| compound | case | functional | remark | infrared intensity per cell for polarization perpendicular to the surface [km/mol] |
|---|---|---|---|---|
| α-cristobalite SiO2(101) with 4.9 single silanols per nm² | band of the rock of CH2 bonded to two C (the lower in wavenumber of 2 such; one mode per cell) at the reacting site after the step Ru(chd)(CO)3 → Ru(chd)(CO)2* + CO (chd = 1,3-cyclohexadiene), 1.6 nm² cell | rev-vdW-DF2 | not checked against measurements; the product may have lower forms | 1.2 |